DFT results

baddeleyite-type HfO2, carbon–niobium defect pair (CO–NbHf), charge +2, spin 1/2, on the O site with 3 Hf at a mean 2.08 Å, about C1 symmetry, nucleus: Hf with 7 O at 2.02 to 2.24 Å, 3.1 Å from the atom with the most spin by PBEsol on HSE06 geometries (remark: hardly checked against measurements for such a metal; the isotropic part lacks core polarization) -> isotropic hyperfine coupling constant of ¹⁷⁷Hf 32.2 MHz, ¹⁷⁷Hf dipolar HFC A_dip (A∥ = A_iso + 2A_dip) 2.35 MHz